Computed values

Lu₂S₂Te (Immm) by DFT-PBEsol → volume 27.2 Å3/atom